DFT results

Calculations on HgZn2S2Te [P3m1] with r2SCAN meta-GGA yield a calculated largest spacing between adjacent energy levels near the Fermi level of 0.255 eV and a calculated E_LUMO − E_HOMO of 0.255 eV.

Calculations on Sc4CdZnO8 [F-43m, No. 216] with HSE06 hybrid DFT yield a calculated largest spacing between adjacent energy levels near the Fermi level of 4.791 eV and a calculated E_LUMO − E_HOMO of 4.791 eV.